1. K2Mg(CO3)2 (space group R-3m): r²SCAN total magnetic moment per atom 0.00 μB/atom